Task: estimate the DFT-PBE result for rock-salt TiN.
Answer: mean density of states in a window of roughly ±0.4 eV centred on E$_{F}$ 0.408 states/eV per atom